Relaxed structures from a DFT study of interstitial C in GaAs (F-43m)

They can include metastable forms, forms that only their symmetry keeps from distorting, and reference structures, such as a clean host or a free molecule. Many lattices were held, and may come from another functional. Learned potentials proposed many of the starting structures, and made any amorphous part.

A supercell with the defect (32 As, 1 C and 32 Ga atoms, charge +1, net moment 1 μB), relaxed in r2SCAN:
65
Lattice="0 0 -11.3358 11.3362 0 0 0 -11.3362 0" pbc="T T T"
Ga 2.809 -2.851 -11.326
Ga 8.54 -2.843 -11.308
Ga 5.637 -0.004 -11.334
As 7.063 -9.887 -10
As 1.429 -9.925 -9.91
As 4.234 -7.065 -9.939
As 9.939 -7.091 -9.913
As 7.101 -4.253 -9.92
As 1.38 -4.194 -9.859
As 4.249 -1.436 -9.939
As 9.936 -1.388 -9.893
Ga 5.713 -8.445 -8.559
Ga 8.383 -0.012 -8.593
Ga 2.956 -11.263 -8.548
Ga 0.024 -8.509 -8.495
Ga 2.813 -5.661 -8.518
Ga 8.545 -5.632 -8.511
Ga 5.657 -2.85 -8.52
Ga 0.023 -2.689 -8.371
As 9.664 -9.783 -7.221
As 4.36 -9.877 -7.127
As 1.429 -7.095 -7.08
As 7.063 -7.003 -7.117
As 4.253 -4.273 -7.105
As 9.942 -4.215 -7.057
As 7.054 -1.434 -7.103
As 1.701 -1.28 -6.941
Ga 2.956 -8.455 -5.741
Ga 8.383 -8.411 -5.656
Ga 0.012 -5.669 -5.673
Ga 5.637 -5.67 -5.664
Ga 8.378 -2.926 -5.683
Ga 5.683 -0.001 -5.667
Ga 10.501 -0.001 -5.666
Ga 2.952 -2.897 -5.592
C 1.054 -0.035 -5.634
As 1.702 -10.065 -4.39
As 9.936 -7.112 -4.28
As 1.42 -4.248 -4.252
As 7.054 -9.902 -4.234
As 4.249 -7.065 -4.232
As 7.056 -4.329 -4.22
As 4.349 -1.459 -4.21
As 9.643 -1.549 -4.118
Ga 0.023 -8.635 -2.981
Ga 5.656 -8.484 -2.817
Ga 2.809 -5.678 -2.818
Ga 8.541 -5.697 -2.826
Ga 5.7 -2.89 -2.779
Ga 0.015 -2.818 -2.85
Ga 2.953 -0.077 -2.772
Ga 8.377 -11.321 -2.741
As 9.942 -9.947 -1.453
As 1.38 -7.147 -1.476
As 4.252 -9.9 -1.395
As 7.101 -7.084 -1.415
As 4.228 -4.274 -1.395
As 9.939 -4.246 -1.423
As 1.421 -1.416 -1.42
As 7.055 -1.448 -1.339
Ga 0.012 -11.331 0.001
Ga 2.812 -8.486 -0.008
Ga 8.545 -8.493 -0.035
Ga 0.005 -5.668 -0.002
Ga 5.681 -5.667 -0.001

A supercell with the defect (32 As, 1 C and 32 Ga atoms, charge +1, net moment 1 μB), relaxed in HSE06:
65
Lattice="0 0 -11.3358 11.3362 0 0 0 -11.3362 0" pbc="T T T"
Ga 2.808 -2.851 -11.327
Ga 8.543 -2.842 -11.306
Ga 5.635 -0.003 -11.334
As 7.063 -9.887 -10.002
As 1.428 -9.925 -9.91
As 4.234 -7.066 -9.938
As 9.939 -7.091 -9.913
As 7.101 -4.253 -9.92
As 1.379 -4.194 -9.858
As 4.249 -1.437 -9.939
As 9.937 -1.388 -9.89
Ga 5.714 -8.447 -8.558
Ga 8.382 -0.011 -8.593
Ga 2.957 -11.263 -8.549
Ga 0.024 -8.509 -8.496
Ga 2.813 -5.662 -8.517
Ga 8.547 -5.632 -8.51
Ga 5.659 -2.85 -8.519
Ga 0.026 -2.689 -8.367
As 9.662 -9.781 -7.223
As 4.36 -9.877 -7.127
As 1.428 -7.095 -7.08
As 7.063 -7.002 -7.117
As 4.252 -4.272 -7.106
As 9.942 -4.214 -7.056
As 7.055 -1.433 -7.102
As 1.7 -1.278 -6.94
Ga 2.957 -8.455 -5.742
Ga 8.382 -8.411 -5.657
Ga 0.012 -5.67 -5.672
Ga 5.636 -5.669 -5.665
Ga 8.377 -2.927 -5.682
Ga 5.683 -0.001 -5.667
Ga 10.5 -0.001 -5.666
Ga 2.952 -2.895 -5.591
C 1.05 -0.031 -5.638
As 1.7 -10.065 -4.392
As 9.937 -7.115 -4.28
As 1.42 -4.248 -4.253
As 7.055 -9.902 -4.235
As 4.249 -7.065 -4.232
As 7.056 -4.33 -4.22
As 4.349 -1.458 -4.21
As 9.642 -1.552 -4.116
Ga 0.026 -8.638 -2.98
Ga 5.659 -8.485 -2.818
Ga 2.808 -5.678 -2.818
Ga 8.543 -5.698 -2.826
Ga 5.703 -2.889 -2.779
Ga 0.016 -2.819 -2.849
Ga 2.953 -0.077 -2.773
Ga 8.376 -11.322 -2.74
As 9.942 -9.948 -1.454
As 1.379 -7.147 -1.476
As 4.252 -9.898 -1.397
As 7.101 -7.084 -1.416
As 4.229 -4.273 -1.396
As 9.939 -4.245 -1.423
As 1.42 -1.416 -1.421
As 7.055 -1.448 -1.338
Ga 0.011 -11.332 0.001
Ga 2.812 -8.487 -0.007
Ga 8.546 -8.494 -0.037
Ga 0.004 -5.668 -0.001
Ga 5.679 -5.668 0

A supercell with the defect (32 As, 1 C and 32 Ga atoms, charge +1, net moment 1 μB), relaxed in PBEsol:
65
Lattice="0 0 -11.3358 11.3362 0 0 0 -11.3362 0" pbc="T T T"
Ga 2.804 -2.855 -11.326
Ga 8.545 -2.843 -11.306
Ga 5.632 -0.004 -11.334
As 7.064 -9.886 -10.006
As 1.428 -9.927 -9.912
As 4.234 -7.066 -9.938
As 9.938 -7.091 -9.913
As 7.101 -4.253 -9.921
As 1.373 -4.192 -9.857
As 4.246 -1.44 -9.942
As 9.938 -1.39 -9.89
Ga 2.961 -11.26 -8.552
Ga 5.719 -8.445 -8.56
Ga 8.382 -0.015 -8.595
Ga 0.027 -8.507 -8.497
Ga 2.81 -5.662 -8.521
Ga 8.55 -5.628 -8.51
Ga 5.66 -2.849 -8.521
Ga 0.032 -2.677 -8.36
As 9.657 -9.773 -7.231
As 4.364 -9.877 -7.128
As 1.429 -7.093 -7.078
As 7.064 -6.998 -7.119
As 4.252 -4.273 -7.112
As 9.945 -4.212 -7.058
As 7.054 -1.434 -7.102
As 1.706 -1.274 -6.932
Ga 10.5 -11.335 -5.669
Ga 2.961 -8.453 -5.744
Ga 8.382 -8.409 -5.652
Ga 0.01 -5.67 -5.672
Ga 5.633 -5.67 -5.663
Ga 8.375 -2.93 -5.685
Ga 5.682 -0.002 -5.666
Ga 2.957 -2.902 -5.587
C 1.05 -0.049 -5.62
As 1.706 -10.074 -4.395
As 9.938 -7.114 -4.278
As 1.419 -4.25 -4.252
As 7.054 -9.903 -4.234
As 4.247 -7.064 -4.229
As 7.054 -4.332 -4.219
As 4.351 -1.459 -4.209
As 9.633 -1.553 -4.115
Ga 0.032 -8.645 -2.992
Ga 0.016 -2.812 -2.856
Ga 5.66 -8.483 -2.818
Ga 2.805 -5.678 -2.814
Ga 8.545 -5.698 -2.825
Ga 5.704 -2.891 -2.776
Ga 2.956 -0.081 -2.765
Ga 8.374 -11.32 -2.738
As 9.944 -9.946 -1.457
As 1.373 -7.148 -1.478
As 4.25 -9.892 -1.395
As 7.101 -7.083 -1.416
As 4.227 -4.274 -1.394
As 9.94 -4.241 -1.427
As 1.419 -1.417 -1.419
As 7.054 -1.449 -1.335
Ga 0.009 -11.332 0.001
Ga 2.809 -8.483 -0.006
Ga 8.549 -8.494 -0.04
Ga 0.002 -5.667 -0.002
Ga 5.68 -5.668 0

A supercell with the defect (32 As, 1 C and 32 Ga atoms, charge +1, net moment 1 μB), relaxed in RPBE:
65
Lattice="0 0 -11.3358 11.3362 0 0 0 -11.3362 0" pbc="T T T"
Ga 2.798 -2.858 -11.324
Ga 8.554 -2.846 -11.303
Ga 5.623 -0.004 -11.335
As 7.064 -9.885 -10.015
As 1.43 -9.929 -9.914
As 4.23 -7.064 -9.941
As 9.945 -7.095 -9.909
As 7.104 -4.254 -9.922
As 1.365 -4.188 -9.851
As 4.242 -1.443 -9.941
As 9.944 -1.391 -9.886
Ga 2.962 -11.257 -8.552
Ga 5.725 -8.438 -8.567
Ga 8.38 -0.015 -8.602
Ga 0.037 -8.512 -8.493
Ga 2.806 -5.659 -8.524
Ga 8.557 -5.626 -8.512
Ga 5.663 -2.848 -8.523
Ga 0.04 -2.666 -8.347
As 9.653 -9.765 -7.239
As 4.372 -9.873 -7.132
As 1.43 -7.09 -7.075
As 7.063 -6.989 -7.12
As 4.251 -4.271 -7.116
As 9.949 -4.207 -7.058
As 7.057 -1.433 -7.102
As 1.705 -1.275 -6.935
Ga 2.962 -8.453 -5.747
Ga 8.379 -8.402 -5.654
Ga 0.007 -5.668 -5.672
Ga 5.624 -5.67 -5.664
Ga 8.368 -2.939 -5.685
Ga 5.682 -0.001 -5.667
Ga 10.474 0 -5.668
Ga 2.958 -2.902 -5.587
C 1.034 -0.051 -5.619
As 1.705 -10.072 -4.395
As 9.943 -7.118 -4.277
As 1.42 -4.25 -4.254
As 7.057 -9.903 -4.236
As 4.243 -7.065 -4.224
As 7.053 -4.343 -4.214
As 4.356 -1.462 -4.207
As 9.623 -1.563 -4.105
Ga 0.04 -8.658 -3.004
Ga 0.022 -2.807 -2.862
Ga 5.663 -8.482 -2.82
Ga 2.799 -5.68 -2.81
Ga 8.553 -5.701 -2.822
Ga 5.707 -2.896 -2.771
Ga 2.958 -0.081 -2.765
Ga 8.368 -11.32 -2.729
As 9.949 -9.946 -1.461
As 1.363 -7.153 -1.482
As 4.25 -9.888 -1.397
As 7.104 -7.083 -1.414
As 4.223 -4.276 -1.393
As 9.949 -4.239 -1.429
As 1.42 -1.415 -1.418
As 7.052 -1.454 -1.324
Ga 0.007 -11.332 0
Ga 2.805 -8.479 -0.01
Ga 8.557 -8.492 -0.042
Ga 0.004 -5.668 -0.001
Ga 5.68 -5.668 -0.001
